MACE-MPA-0+D3(BJ) (machine-learned potential) gives a sheet of trigonal ScAlSe3 (P3m1, No. 156) (1 layer thick) a cleaving energy of 0.51 J/m^2. AM05 predicts that CaMgH$_{4}$ (I4$_{1}$md, No. 109) (remark: doubtful) has an electron effective mass m* of 0.62 m0. DFT (PBEsol) gives CsK3F4 (Pm-3m) a v$_{t}$ (polycrystal) of 2.145 km s⁻¹ and a Debye temperature from elastic constants of 257.4 K. DFT (PBE) predicts that a neutral Ga vacancy (site 3 of 5) in In3Ga5Sb8 (Pm) (32-atom cell) has an average outward displacement of the defect's nearest neighbors of -0.270 Å and a largest displacement of a host atom of 0.466 Å. r2SCAN meta-GGA gives HfZr$_{2}$S$_{6}$ (P-3m1, No. 164) a computed energy gap of 0.22 eV. HSE06@PBE gives a sheet of InGaSSe (R3m) (2 layers) a computed minimum direct band gap of 2.023 eV. DFT (PBEsol) gives YCo$_{2}$Ge$_{2}$(100) surface (I4/mmm, No. 139) (t$_{film}$ = 7.8 Å) a surface energy γ of 2.00 J/m^2. DFT-LDA predicts that a neutral missing molybdenum atom (site 2 of 2) in TaWMo$_{2}$Se$_{8}$ (Pmm2, No. 25) (24-atom host supercell, chemical potentials taken from the elemental phases) (remark: doubtful: it includes the strain energy of another functional's geometry) has an energy of formation of 5.23 eV.